{"compound": "ZrAg₂In(110) slab", "space_group": "Fm-3m, No. 225", "system": "9.5 Å film", "method": "PET-OMAD-S (machine-learned potential)", "surface energy [J/m2]": 1.18}